Si dangling bond (backed by three N) with added O near the interface of SiO2 on Si3N4, within non-crystalline Si$_3$N$_4$, 2.0 Å from interface no. 1 | r2SCAN (remark: one site in one model; shallow levels aren't counted; a lower structure may be missing; the defect moves or rebonds away from this site) | equilibrium trap charge state with E$_F$ at E$_v$ of a-Si$_3$N$_4$ 0.00 e | stable defect charge for the Fermi level at the bottom of the conduction band of amorphous Si$_3$N$_4$ -1 e